## Bi₂S₃ (space group C2/m), (100) slab, S termination above S and Bi
r2SCAN+rVV10 results
S surface-atom displacement along the outward normal, referenced to the slab center: 0.27 angstrom

## Ba₂InIrO₆ (space group C2/m), (20-1) slab, Ba termination above O, from the bulk band edges
DFT-r2SCAN results
conduction band minimum below the vacuum level: 3.32 eV

## stibnite (Sb₂S₃), (201) slab, 2 Sb termination above 2 S, 2 S, S (out of SbS), Sb (out of SbS), Sb, a half layer of S and 2 S, from the bulk band edges
r2SCAN+rVV10 results
conduction band minimum below the vacuum level: 4.29 eV

## Hf2Pd2InSb (space group I-42d), (001) surface, ending in 2 Pd over Hf2InSb
DFT-r2SCAN results
E_vac − EF: 3.86 eV

## beta′-As₂Te₃, V_As×, 2e (0.39, 0.25, 0.21), As-rich environment
r2SCAN+rVV10 results
E_f (unrelaxed): 1.34 eV

## K₂AgSb (space group Cmcm), Sn_Sb
DFT-HSE06 results
charge-state transition level (+/0) referenced to the VBM: 0.17 eV
charge-state transition level (+/0) under the CBM: 1.53 eV
charge-state transition level (0/-) referenced to the VBM: 1.01 eV
charge-state transition level (0/-) under the CBM: 0.68 eV

## cubic InP (space group F-43m), P_In-N_P
DFT-HSE06 results
metastable charge-state transition level (2+/+) referenced to the VBM: 0.79 eV
metastable charge-state transition level (2+/+) under the CBM: 0.56 eV
metastable charge-state transition level (+/0) referenced to the VBM: 0.47 eV
metastable charge-state transition level (+/0) under the CBM: 0.88 eV

## La₂Pd₂O₅ (space group P4₂/m), Pd_La, growth conditions most conducive to defect formation
r2SCAN with HSE06 band edges results
remark: further charges may be stable
defect formation energy ΔHD,q (q = 0, EF = EV): 1.33 eV
defect formation energy ΔHD,q (q = -1, EF = EV): 2.08 eV
defect formation energy ΔHD,q (q = -2, EF = EV): 5.66 eV
defect formation energy ΔHD,q (q = -3, EF = EV): 8.53 eV

## BaPr₂Sc₂O₇ (space group P4₂/mnm), Mg_Sc, growth conditions most conducive to defect formation
r2SCAN with HSE06 band edges results
defect formation energy ΔHD,q (q = +1, EF = EV): 1.36 eV
defect formation energy ΔHD,q (q = 0, EF = EV): 1.15 eV
defect formation energy ΔHD,q (q = -1, EF = EV): 2.00 eV

## HfRu₃Ga₂ (space group P-3m1), (0001) slab, a half layer of Ru termination above Ga
DFT-r2SCAN results
direction-averaged surface stress (tensile positive): 2.3 N/m

## GaVO4 (space group C2/m), (20-1) surface, ending in O over V and O
DFT-r2SCAN results
O surface-atom displacement along the outward normal, referenced to the slab center: 0.16 angstrom

## Bi₆O₈S (space group R-3), V_O, 6c site (0, 0, 0.4), most favorable growth conditions for this defect
r2SCAN with HSE06 band edges results
remark: further charges may be stable; The perfect crystal gains by a distortion that a defect or a carrier set off in another calculation, so it is probably unstable at 0 K, and these numbers are for the undistorted form
formation energy (EF = Eg/2): -0.54 eV